Calculated properties

When monoclinic Al$_2$GeSSe$_3$Sn in Cm, monoclinic is calculated with PBEsol (remark: doubtful: the cell and its end members may not have kept one structure), the Al$_2$Sn$_2$Se$_3$S–Al$_2$Ge$_2$Se$_3$S mixing energy (Fmm2 endmembers as reference) is -2.958 meV per atom.